Calculated properties

compound  space group  theory  bulk modulus [GPa]
monoclinic La2Ga2Te2SeS  Pm  PET-MAD-S 1.6+D3(BJ) (machine-learned potential)  49
orthorhombic CdZn3Se2Te2  Amm2  PBEsol  53
tetragonal Ti4CuBi2  I4/mcm  PET-MAD-S 1.6 (machine-learned potential)  87
trigonal Mg6Ir2Ag  P-3m1  MACE-MPA-0 (machine-learned potential)  84
rhombohedral La2CoRhO6  R-3  PET-OMat-S (machine-learned potential)  144
WMo3P6SbAs  Cm  PET-OMAD-S (machine-learned potential)  168
tetragonal Mg2Mo4Ni5Rh  I4/mmm  MACE-MPA-0 (machine-learned potential)  155
Sr2MgIr4Sn3  P-4m2  MACE-MPA-0 (machine-learned potential)  93
rhombohedral Mo6Cr7  R-3m  SevenNet-0 (machine-learned potential)  255
hexagonal Hf3Pt2NiAl3  P-62m  PET-OMat-S (machine-learned potential)  151
BaSrTl4O4  P2/m  r²SCAN+D3(BJ)  38
Zn2GeSi2O8  C2/m  MACE-MPA-0 (machine-learned potential)  154
Sb6Se6TeS2  Cm  MACE-MPA-0+D3(BJ) (machine-learned potential)  33
orthorhombic Ta2RuCo5  Cmmm  SevenNet-l3i5 (machine-learned potential)  234
rhombohedral LaIrAl2  R3m  MACE-MPA-0 (machine-learned potential)  74
tetragonal NbNi4P2  P42/mnm  MACE-MPA-0 (machine-learned potential)  200
tetragonal BaIrRhB2  I-4m2  SevenNet-l3i5 (machine-learned potential)  91
trigonal Pt3Cu2  P-3m1  SevenNet-0 (machine-learned potential)  201
monoclinic CdAl4SbP3Se  Pm  PET-OMAD-S (machine-learned potential)  68
orthorhombic HfZrTi6N8  Fmmm  PET-OMat-S (machine-learned potential)  254
trigonal RhCo  P3m1  PBEsol  257
orthorhombic Ag5Al7  Cmmm  SevenNet-0 (machine-learned potential)  89
trigonal TiZrO  P3m1  MACE-MPA-0 (machine-learned potential)  186
Mg2Sc2Pd  I4/mmm  PBEsol  60
monoclinic La2GaAl2Si3  Pm  PET-MAD-S 1.6 (machine-learned potential)  62
orthorhombic ZrSeS  Imma  r2SCAN  42
monoclinic CuAg5Sn2Sb2  Pm  r2SCAN  72
BaAl2Ti2O8  P-3  PBEsol  77
tetragonal SrCa2Al  P4/mmm  PBEsol  22
monoclinic Ca2ScBiO6  P21/c  PBEsol  141
orthorhombic TaNb2MoW12  Fmmm  PET-OMat-S (machine-learned potential)  269
orthorhombic Lu3NiGa2InGe2  Amm2  PET-OMat-S (machine-learned potential)  76